| formula | space group | theory | result | experiment |
|---|---|---|---|---|
| LaSi | Cmcm | DFT (r2SCAN) | density 5.37 g/cm³; energy above competing phases -33 meV/atom; cohesive energy 5.11 eV/atom; states at Fermi level 0.70 per eV per atom | LaSi (orthorhombic, Pnma): density 5.386 g/cm³ (X-ray density) |
| Sr2VO(PO4)2 | Cc | DFT (r2SCAN) | density 4.26 g/cm³; energy above competing phases -15 meV/atom; cohesive energy 5.86 eV/atom | - |
| SnPd2Li4 | P1 | r2SCAN+rVV10 | density 5.53 g/cm³; energy above competing phases 33 meV/atom; cohesive energy 3.13 eV/atom; states at Fermi level 0.23 per eV per atom | - |
| ReCa4N4 | P-1 | DFT (r2SCAN) | density 4.85 g/cm³; energy above competing phases 76 meV/atom; cohesive energy 4.82 eV/atom | - |